Task: estimate the PET-OMat-S (machine-learned potential) result for TaNiGa (I4mm) (remark: without LO-TO splitting).
Answer: top optical phonon 225 cm-1

Task: estimate the PET-OMAD-S (machine-learned potential) result for TaTi2Si3 (P2/m, #10) (remark: without LO-TO splitting).
Answer: top optical phonon 384 cm-1

Q: What does GGA-PBEsol give for PdAu2Sn2Sb2 (C2/m) (remark: without LO-TO splitting)?
A: The top optical phonon is 174 cm-1.

Q: What does PET-OMat-S (machine-learned potential) give for Ti2Rh4Ni2B (I4/mmm) (remark: without LO-TO splitting)?
A: The top optical phonon is 659 cm-1.